DFT results

At the r²SCAN level, orthorhombic Zn8Mg3Ca3 (Immm, #71) shows a width of hyperbolic range of 0.00 eV and a mean interband ε2 from 800 to 2500 nm of 51.
At the r²SCAN level, tetragonal RhTaHf2 (P4/mmm, #123) shows a width of hyperbolic range of 0.00 eV and a mean interband ε2 from 800 to 2500 nm of 48.